Computed values

B2 CoGa, (110) surface, slab: large; r2SCAN; DFT-r2SCAN adsorption energy of atomic hydrogen: -0.38 eV; DFT-r2SCAN adsorption energy of atomic sulfur: -1.46 eV; r2SCAN-calculated ΔΔE_ads(H − S): 1.07 eV
tetragonal NiPt4 [#87], (121) surface; r2SCAN; DFT-r2SCAN adsorption energy of atomic hydrogen: -0.55 eV; ΔE_ads(OOH) at the r²SCAN level: 3.472 eV; E_ads(H) − E_ads(OOH) (r²SCAN): -4.02 eV
orthorhombic Pd9Si2 [#62]; r2SCAN; DFT-r2SCAN adsorption energy of atomic hydrogen: -0.55 eV
Dy2Rh3Si5 [C2/c], (001) surface; r2SCAN; DFT-r2SCAN adsorption energy of atomic hydrogen: -0.34 eV; ΔE_ads(CO) at the r²SCAN level: -1.53 eV; E_ads(H) − E_ads(CO) (r²SCAN): 1.19 eV
RbV5Se8 [C2/m], (20-1) surface; r2SCAN; DFT-r2SCAN adsorption energy of atomic hydrogen: 0.61 eV
orthorhombic Cu4Pr3Sn4 [#71], (011) surface, slab: large; r2SCAN; DFT-r2SCAN adsorption energy of atomic hydrogen: -0.203 eV
orthorhombic Ir2W [#62], (010) surface; r2SCAN; DFT-r2SCAN adsorption energy of atomic hydrogen: -0.74 eV; ΔE_ads(OH) at the r²SCAN level: -1.104 eV; E_ads(H) − E_ads(OH) (r²SCAN): 0.37 eV
face-centered cubic Au, (111) surface, slab: large; r2SCAN; DFT-r2SCAN adsorption energy of atomic hydrogen: 0.14 eV; ΔE_ads(OH) at the r²SCAN level: 1.09 eV; E_ads(H) − E_ads(OH) (r²SCAN): -0.95 eV
rhombohedral HfN2Zr [#166], (10-14) surface; r2SCAN; DFT-r2SCAN adsorption energy of atomic hydrogen: -0.46 eV
monoclinic N2Ti5 [#15]; r2SCAN; DFT-r2SCAN adsorption energy of atomic hydrogen: -1.33 eV
cubic InNTi3 [#221], (100) surface, slab: large; r2SCAN; DFT-r2SCAN adsorption energy of atomic hydrogen: -0.744 eV
NiAs-type BiNi, (20-21) surface; r2SCAN; DFT-r2SCAN adsorption energy of atomic hydrogen: -0.45 eV; DFT-r2SCAN adsorption energy of atomic sulfur: -0.86 eV; r2SCAN-calculated ΔΔE_ads(H − S): 0.40 eV
hexagonal Cu2SnZr [#194], (11-20) surface; r2SCAN; DFT-r2SCAN adsorption energy of atomic hydrogen: -0.739 eV
tetragonal B2CoRu2 [#127], (201) surface, slab: large; r2SCAN; DFT-r2SCAN adsorption energy of atomic hydrogen: -0.57 eV; DFT-r2SCAN adsorption energy of atomic sulfur: -1.93 eV; r2SCAN-calculated ΔΔE_ads(H − S): 1.36 eV
rhombohedral AsCuGeTe [#160], (11-20) surface, slab: large; r2SCAN; DFT-r2SCAN adsorption energy of atomic hydrogen: -0.43 eV
orthorhombic Ru4Si3 [#62], (017) surface; r2SCAN; DFT-r2SCAN adsorption energy of atomic hydrogen: -0.709 eV
Ir2Cu [P-3m1], (0001) surface; r2SCAN; DFT-r2SCAN adsorption energy of atomic hydrogen: -0.61 eV; DFT-r2SCAN adsorption energy of atomic sulfur: -2.30 eV; r2SCAN-calculated ΔΔE_ads(H − S): 1.69 eV
Zr4Cu3 [I4/mmm], (001) surface, slab: large; r2SCAN; DFT-r2SCAN adsorption energy of atomic hydrogen: -0.90 eV
Hf3CoAl2C [Fd-3m], (111) surface; r2SCAN; DFT-r2SCAN adsorption energy of atomic hydrogen: -1.41 eV
hexagonal Nb3S4 [#176], (10-10) surface; r2SCAN; DFT-r2SCAN adsorption energy of atomic hydrogen: -1.06 eV
tetragonal AgLi [#141], (101) surface; r2SCAN; DFT-r2SCAN adsorption energy of atomic hydrogen: -0.14 eV; DFT-r2SCAN adsorption energy of atomic sulfur: -2.05 eV; r2SCAN-calculated ΔΔE_ads(H − S): 1.92 eV
monoclinic BN2Zr4 [#12], (001) surface, slab: large; r2SCAN; DFT-r2SCAN adsorption energy of atomic hydrogen: -1.504 eV
NdMn12 [I-4m2], (110) surface; r2SCAN; DFT-r2SCAN adsorption energy of atomic hydrogen: -0.71 eV; DFT-r2SCAN adsorption energy of atomic nitrogen: -2.12 eV; r2SCAN-calculated ΔΔE_ads(H − N): 1.41 eV
orthorhombic CFe2ScSi [#63], (112) surface, slab: large; r2SCAN; DFT-r2SCAN adsorption energy of atomic hydrogen: -0.84 eV